Task: estimate the HISS result for NiTe5 [P2/m].
Answer: computed band gap Eg 0.00 eV

Q: What does MACE-MPA-0 (machine-learned potential) give for Cr3N2 [R-3m] (-2.4% uniaxial strain along [1-100])?
A: The cell volume per atom is 8.8 Å^3/atom.

Q: What does r2SCAN meta-GGA give for IrTi5 [Cmmm]?
A: The density of states N(E) averaged over approximately EF ± 0.2 eV is 1.470 states/eV per atom.

Q: What does DFT-LDA give for cobalt disilicide [I4/mcm]?
A: The density of states N(E) averaged over approximately EF ± 0.2 eV is 0.342 states/eV per atom.